N12 run on Zn3Au4Hf in P4/mmm finished: N(E) within ~0.2 eV of E_F = 0.419 states/eV per atom